[PBE+D3(BJ)] 1T-SnS2, nanosheet, 5-layer-thick film: average nearest-neighbor distance ⟨dNN⟩ = 2.586 Å, thickness excluding van der Waals radii = 26.22 Å, avg. interlayer spacing = 5.813 Å
[GGA-PBE] TaNbSb2 in Imm2, (010) surface, 5.6 Å film: average nearest-neighbor distance ⟨dNN⟩ = 2.817 Å, geometric slab thickness excluding atomic radii = 4.869 Å, separation of the closest pair of atoms = 2.699 Å
[GGA-PBEsol] PbF2, (001) film, about 8 Å thick, with Sn for the outermost Pb: average nearest-neighbor distance ⟨dNN⟩ = 2.282 Å, thickness excluding van der Waals radii = 5.696 Å, dNN between a substituted site and the rest of the film = 2.126 Å
[GGA-PBEsol] TiBi2AlO6 in R-3, (11-20) surface, 8.3 Å film: average nearest-neighbor distance ⟨dNN⟩ = 1.949 Å, geometric slab thickness excluding atomic radii = 7.706 Å, separation of the closest pair of atoms = 1.738 Å
[GGA-PBE] cubic NbC(001) surface, d_slab = 11.2 Å: average nearest-neighbor distance ⟨dNN⟩ = 2.187 Å, geometric slab thickness excluding atomic radii = 9.072 Å, separation of the closest pair of atoms = 2.104 Å
[GGA-PBE] AlSb(100) surface in I-4m2, d_slab = 8.2 Å: average nearest-neighbor distance ⟨dNN⟩ = 2.819 Å, geometric slab thickness excluding atomic radii = 5.689 Å, separation of the closest pair of atoms = 2.796 Å
[r2SCAN meta-GGA] ThRh2(10-10) surface in P63/mmc, d_slab = 16.2 Å: average nearest-neighbor distance ⟨dNN⟩ = 2.708 Å, geometric slab thickness excluding atomic radii = 14.82 Å, separation of the closest pair of atoms = 2.494 Å
[GGA-PBEsol] LuCrO3 in Pnma, (100) surface, 5.5 Å film (remark: not the ground state): average nearest-neighbor distance ⟨dNN⟩ = 1.936 Å, geometric slab thickness excluding atomic radii = 4.584 Å, separation of the closest pair of atoms = 1.869 Å
[PBE+D3(BJ)] NbSe2 in P63/mmc, sheet, 2 layers: average nearest-neighbor distance ⟨dNN⟩ = 2.595 Å, thickness excluding van der Waals radii = 9.509 Å, avg. interlayer spacing = 6.131 Å
[GGA-PBE] WP2 in C2/m, (100) surface, 11.2 Å film: average nearest-neighbor distance ⟨dNN⟩ = 2.421 Å, geometric slab thickness excluding atomic radii = 9.516 Å, separation of the closest pair of atoms = 2.249 Å
[GGA-PBE] Hf3Zr2N5(100) surface in C2/m, d_slab = 14.0 Å: average nearest-neighbor distance ⟨dNN⟩ = 2.182 Å, geometric slab thickness excluding atomic radii = 12.58 Å, separation of the closest pair of atoms = 2.034 Å
[GGA-PBEsol] Zr2AlN MAX phase(10-10) surface, d_slab = 11.2 Å: average nearest-neighbor distance ⟨dNN⟩ = 2.375 Å, geometric slab thickness excluding atomic radii = 9.704 Å, separation of the closest pair of atoms = 2.178 Å
[GGA-PBEsol] HfTiO4(001) surface in P21, d_slab = 5.1 Å: average nearest-neighbor distance ⟨dNN⟩ = 1.890 Å, geometric slab thickness excluding atomic radii = 4.298 Å, separation of the closest pair of atoms = 1.857 Å
[GGA-PBEsol] Al4BSb5(100) surface in Imm2, d_slab = 8.4 Å: average nearest-neighbor distance ⟨dNN⟩ = 2.502 Å, geometric slab thickness excluding atomic radii = 7.232 Å, separation of the closest pair of atoms = 2.250 Å
[GGA-PBEsol] Zr2Ti2NbN5(100) surface in C2/m, d_slab = 8.9 Å: average nearest-neighbor distance ⟨dNN⟩ = 2.046 Å, geometric slab thickness excluding atomic radii = 7.730 Å, separation of the closest pair of atoms = 1.908 Å
[GGA-PBE] SnO2(110) surface in I-42d, d_slab = 6.2 Å: average nearest-neighbor distance ⟨dNN⟩ = 2.020 Å, geometric slab thickness excluding atomic radii = 2.604 Å, separation of the closest pair of atoms = 1.977 Å
[GGA-PBE] Au9HgSn2(100) surface in C2, d_slab = 13.2 Å: average nearest-neighbor distance ⟨dNN⟩ = 2.833 Å, geometric slab thickness excluding atomic radii = 12.56 Å, separation of the closest pair of atoms = 2.672 Å
[GGA-PBEsol] MnV in Pm-3m, (110) surface, 12.1 Å film (remark: doubtful): average nearest-neighbor distance ⟨dNN⟩ = 2.413 Å, geometric slab thickness excluding atomic radii = 10.01 Å, separation of the closest pair of atoms = 2.338 Å
[GGA-PBE] AuCuSn2, slab model of the (010) surface, ~11 Å thick ({0001} of the parent hexagonal lattice), outermost Sn replaced by In: average nearest-neighbor distance ⟨dNN⟩ = 2.672 Å, thickness excluding van der Waals radii = 10.12 Å, dNN between a substituted site and the rest of the film = 2.714 Å
[GGA-PBEsol] CaCdZnSb2(11-20) surface in P3m1, d_slab = 9.1 Å: average nearest-neighbor distance ⟨dNN⟩ = 2.807 Å, geometric slab thickness excluding atomic radii = 7.565 Å, separation of the closest pair of atoms = 2.688 Å
[GGA-PBE] Si2CGe(11-20) surface in R3m, d_slab = 6.8 Å: average nearest-neighbor distance ⟨dNN⟩ = 2.015 Å, geometric slab thickness excluding atomic radii = 6.814 Å, separation of the closest pair of atoms = 1.846 Å
[GGA-PBE] Hf2CN(100) surface in C2/m, d_slab = 14.6 Å: average nearest-neighbor distance ⟨dNN⟩ = 2.231 Å, geometric slab thickness excluding atomic radii = 12.88 Å, separation of the closest pair of atoms = 2.181 Å
[GGA-PBEsol] ScInN2 in P4/mmm, (110) surface, 4.6 Å film: average nearest-neighbor distance ⟨dNN⟩ = 2.181 Å, geometric slab thickness excluding atomic radii = 2.384 Å, separation of the closest pair of atoms = 2.084 Å
[GGA-PBEsol] MgAs2O6(100) surface in P42/mnm, d_slab = 6.7 Å: average nearest-neighbor distance ⟨dNN⟩ = 1.804 Å, geometric slab thickness excluding atomic radii = 6.623 Å, separation of the closest pair of atoms = 1.683 Å
[GGA-PBEsol] B2 CoFe(110) surface, d_slab = 9.9 Å: average nearest-neighbor distance ⟨dNN⟩ = 2.397 Å, geometric slab thickness excluding atomic radii = 8.012 Å, separation of the closest pair of atoms = 2.340 Å
[GGA-PBEsol] MgLiSn(110) surface in F-43m, d_slab = 9.0 Å: average nearest-neighbor distance ⟨dNN⟩ = 2.760 Å, geometric slab thickness excluding atomic radii = 7.402 Å, separation of the closest pair of atoms = 2.634 Å
[GGA-PBEsol] CoNiGeSi(010) surface in Pmc21, d_slab = 5.8 Å: average nearest-neighbor distance ⟨dNN⟩ = 2.244 Å, geometric slab thickness excluding atomic radii = 4.502 Å, separation of the closest pair of atoms = 2.211 Å
[r2SCAN+rVV10] BP in P63/mmc, nanosheet, 3-layer-thick film: average nearest-neighbor distance ⟨dNN⟩ = 1.849 Å, thickness excluding van der Waals radii = 7.373 Å, avg. interlayer spacing = 3.686 Å
[GGA-PBE] HfTaO4(11-20) surface in R-3m, d_slab = 5.3 Å: average nearest-neighbor distance ⟨dNN⟩ = 2.072 Å, geometric slab thickness excluding atomic radii = 3.473 Å, separation of the closest pair of atoms = 2.003 Å
[PBE+D3(BJ)] In3GaSe4 in Cm, sheet, 1 layer: average nearest-neighbor distance ⟨dNN⟩ = 2.588 Å, thickness excluding van der Waals radii = 5.372 Å, unit-cell edge length a = 3.957 Å, unit cell dimension b = 6.867 Å
[GGA-PBE] InAs, slab model of the (110) surface, about 11 Å thick, with antimony in place of the outermost arsenic: average nearest-neighbor distance ⟨dNN⟩ = 2.682 Å, thickness excluding van der Waals radii = 9.778 Å, dNN between a substituted site and the rest of the film = 2.791 Å
[rev-vdW-DF2] Ge2TeSe in Pmc21, sheet, 4 layers: average nearest-neighbor distance ⟨dNN⟩ = 2.633 Å, thickness excluding van der Waals radii = 20.11 Å, avg. interlayer spacing = 5.788 Å